## Ga1.833Gd0.167O3 in C2/m, random alloy
r²SCAN results
ΔE_mix: 43.0 meV/atom
regular solution parameter Ω: 1.406 eV per shared site
net spin magnetic moment per atom: 0.00 μ_B/atom
crystal density: 6.12 g/cc
relative volume of mixing ΔV_mix/V_Vegard: 1.5 %